First-principles data

r2SCAN meta-GGA run on TiTaMo intermetallic (space group C2/m), (001) face finished: vacuum work function = 3.60 eV
r2SCAN+rVV10 run on fcc In(100) slab finished: vacuum work function = 4.05 eV [measured: In (phase not stated): work function = 4.12 eV (polycrystal or average over low-index faces)]
r2SCAN meta-GGA run on A15 IrNb3(111) slab finished: vacuum work function = 3.81 eV
r2SCAN meta-GGA run on Nb4Ru intermetallic (space group R-3m), (10-17) face finished: vacuum work function = 3.77 eV